Computed values

## hafnon (hafnium silicate), substitutional P on the Si site neighboring substitutional Al on the Si site, charge 0, Cs symmetry, local vibrational mode: the only one
PBEsol at r2SCAN's lattice results
remark: its lab check passed, but had no case like this; may lie within the host's longitudinal optical band
harmonic wavenumber: 1119 cm-1

## initially unpassivated silicon (111), 2×2 adatom model with rest atoms, after adsorbing 15.6 hydrogen atoms per nm², 1.53 nm² cell
r2SCAN+rVV10 results
remark: a rebuilt layer, which a real surface needn't reach
mean Bader charge (added H bonded to 1 Si): -0.67 e
mean H-Si bond length (added H bonded to 1 Si): 1.488 Å

## InGaZnO4 in the amorphous phase, O atom (bonded to 3 Ga; 2.70 Å from the defect) at interstitial H (charge -1; as a hydroxyl; nearest metals Zn at 2.2 Å, Ga at 2.2 Å, Ga at 2.6 Å, Zn at 2.8 Å and In at 3.1 Å)
LAK on r2SCAN geometries results
remark: such values missed their lab check; a learned potential made the glass; metals trap two of the electrons, and in HSE06 such forms are almost never as stable as charge +1; includes a lasting rearrangement of the glass
quadrupole coupling C_Q of ¹⁷O: 5.11 MHz

## InP (F-43m) with Ge replacing 3.12% of the P atoms (6.1×10²⁰ cm⁻³), periodic array of neutral dopants, at the undoped r2SCAN+rVV10 lattice, no spin-orbit coupling
DFT (r2SCAN) results
remark: not checked against measurements
number of free holes per dopant: 1

## borophosphosilicate glass (BPSG) with 3 B and 2 P atoms per 14 Si atoms (Si28B6P4O75 cell), reaction P-O + NH3 → P-NH2 + H-O of one molecule with one P-O bond, at one 1.58 Å bond picked as typical, with the attacked P bonded to 4 O, and the leaving O to 1 B and 1 P at an angle of 140° to the bond
transition-state theory on r2SCAN+rVV10 results
remark: not checked against measurements; the glass is a bond-switching model; other bonds change too; may be several orders of magnitude too high; includes the molecule's move from another atom, where it may react more easily; rough, as the saddle's unstable mode wasn't resolved; no tunnelling or back reaction
log10 of the rate constant in s⁻¹ (once the molecule is beside the bond, 25 °C): -27.2

## adlayer of atomic Si on Si-terminated hexagonal MoSi2(10-11), 1.07 nm² cell
optB88-vdW//rev-vdW-DF2 results
remark: not checked against measurements; lies above a mixture of thinner and denser layers in rev-vdW-DF2
mean formation energy per adsorbate (13.1 per nm², against SiH4(g) and H2(g)): 0.06 eV

## hydroxylated monoclinic HfO2(-111), with 2.3 terminal OH and 2.3 bridging OH per nm², I atom (bonded to C, and to Hf of the surface) of intact adsorbed EtI, coverage 0.76 per nm²
PBEsol ΔSCF on r2SCAN+rVV10 geometries results
remark: its lab check passed, but had no case like this
core-level I 3d5/2 binding energy (from the vacuum level of the adsorbate-free surface, calibrated to one measured line): 625.99 eV

## gaseous Fe(CO)4(CNMe), CNMe: methyl isocyanide
PBE0-D3(BJ) results
dipole moment: 5.61 D
HOMO energy: -6.53 eV
calculated HOMO-LUMO gap: 5.97 eV
zero-point energy: 217.5 kJ/mol
standard entropy at 298 K: 491 J/(mol K)
harmonic wavenumber of the strongest infrared band: 2079 cm-1

## gas-phase dissociation HfCl3(OEt)⁻ → HfCl3⁻ + OEt
ωB97M-V//ωB97X-D3(BJ) results
remark: not checked against measurements; a structure keeps a stray imaginary mode
dissociation energy at 0 K: 4.62 eV

## CHF3 on an AlN(0001) slab with NH2 on three out of four top Al atoms and NH3 on the others, coverage 1.00 per nm², intact
rev-vdW-DF2//r2SCAN+rVV10 results
remark: not checked against measurements; the slab has an unscreened polarization field
adsorption energy (negative if bound): -0.21 eV

## wurtzite Ga0.75Sc0.25N doped with 8.33% In on the cation sites, stress-free, one quasi-random Ga32Sc12In4N48 cell
r2SCAN+rVV10 results
mean Born effective charge of N (perpendicular to c): -2.79 e
mean Born effective charge of N (along c): -2.93 e

## alpha-Al2O3 [R-3c], N on O's site, neutral, 1 unpaired electron, 1e20 defects/cm³
PBEsol (partly with r2SCAN force constants) + T-matrix and Boltzmann transport results
remark: the same calculation in r2SCAN missed its lab check; leaves out scattering by the defect's spin or reorientation
mean phonon-defect scattering rate from the force-constant change alone (2 THz): 0.053 ns⁻¹
mean phonon-defect scattering rate from the force-constant change alone (3 THz): 0.30 ns⁻¹
mean phonon-defect scattering rate from the force-constant change alone (4 THz): 1.1 ns⁻¹
mean phonon-defect scattering rate from the force-constant change alone (6 THz): 10 ns⁻¹
mean phonon-defect scattering rate from the force-constant change alone (8 THz): 30 ns⁻¹
mean phonon-defect scattering rate from the force-constant change alone (12 THz): 51 ns⁻¹